Simulation summary

MgZnSe2(11-20) surface in P3m1 (film 4.1 angstroms in thickness) was studied in GGA-PBEsol, where its mean NN distance equals 2.406 Å, its film thickness t from the outermost nuclear positions equals 2.572 Å and its closest atom–atom distance equals 2.374 Å.

Within GGA-PBEsol, the (010) surface of SnMgO2 in P21/m (5.3 Å film) is found to have a mean NN distance of 2.013 Å, a film thickness t from the outermost nuclear positions of 3.646 Å and a closest atom–atom distance of 1.968 Å.

Within rev-vdW-DF2, a nanosheet of GeSb2S2Te2 in R3m (layer count 2) is found to have a mean NN distance of 2.829 Å, a distance between the outermost atomic planes of 23.84 Å and an average layer spacing d_avg of 13.36 Å.

Within GGA-PBE, HfZr2N3(10-10) surface in P-3m1 (film 5.6 angstroms in thickness) is found to have a mean NN distance of 2.085 Å, a film thickness t from the outermost nuclear positions of 4.258 Å and a closest atom–atom distance of 2.035 Å.

hexagonal ZnTe(10-10) surface in P63mc (film 7.4 angstroms in thickness) was studied in GGA-PBEsol, where its mean NN distance equals 2.557 Å, its film thickness t from the outermost nuclear positions equals 5.419 Å and its closest atom–atom distance equals 2.516 Å.

The (010) surface of mohite (Cu2SnS3) (film 11.4 angstroms in thickness) was studied in GGA-PBEsol, where its mean NN distance equals 2.283 Å, its film thickness t from the outermost nuclear positions equals 9.885 Å and its closest atom–atom distance equals 2.200 Å.

HgSb4(001) surface in P21/c (film 9.5 angstroms in thickness) was studied in GGA-PBE, where its mean NN distance equals 2.888 Å, its film thickness t from the outermost nuclear positions equals 7.072 Å and its closest atom–atom distance equals 2.825 Å.

A (100) film of Zr3Si2 (about 11 Å thick, with As for the outermost Si) was studied in GGA-PBE, where its mean NN distance equals 2.677 Å, its distance between the outermost atomic planes equals 9.224 Å and its distance from a substituent to the closest unsubstituted atom of the slab equals 2.610 Å.

Within GGA-PBE, BiInO3(100) surface in Pnma (film 6.1 angstroms in thickness) is found to have a mean NN distance of 2.129 Å, a film thickness t from the outermost nuclear positions of 4.931 Å and a closest atom–atom distance of 2.097 Å.

ferroelectric LiTaO3(11-20) surface (film 5.1 angstroms in thickness) was studied in GGA-PBEsol, where its mean NN distance equals 1.865 Å, its film thickness t from the outermost nuclear positions equals 4.775 Å and its closest atom–atom distance equals 1.809 Å.

Within GGA-PBEsol, Fe2PtNi(110) surface in Pmmm (film 6.4 angstroms in thickness) is found to have a mean NN distance of 2.490 Å, a film thickness t from the outermost nuclear positions of 4.301 Å and a closest atom–atom distance of 2.451 Å.

Within GGA-PBE, bcc K(111) surface (film 12.1 angstroms in thickness) is found to have a mean NN distance of 4.460 Å, a film thickness t from the outermost nuclear positions of 10.35 Å and a closest atom–atom distance of 4.429 Å.

The (11-20) surface of NiCu in P-6m2 (6.2 Å film) was studied in GGA-PBEsol, where its mean NN distance equals 2.384 Å, its film thickness t from the outermost nuclear positions equals 4.897 Å and its closest atom–atom distance equals 2.327 Å.

Within GGA-PBE, MgZnO2(11-20) surface in R3m (film 4.9 angstroms in thickness) is found to have a mean NN distance of 1.905 Å, a film thickness t from the outermost nuclear positions of 3.272 Å and a closest atom–atom distance of 1.864 Å.

Fe4Ni(110) surface in I4/m (film 4.4 angstroms in thickness) was studied in GGA-PBEsol, where its mean NN distance equals 2.369 Å, its film thickness t from the outermost nuclear positions equals 3.405 Å and its closest atom–atom distance equals 2.364 Å.

Within GGA-PBEsol, PtNiGeSi(010) surface in Pmc21 (film 5.9 angstroms in thickness) is found to have a mean NN distance of 2.326 Å, a film thickness t from the outermost nuclear positions of 4.595 Å and a closest atom–atom distance of 2.291 Å.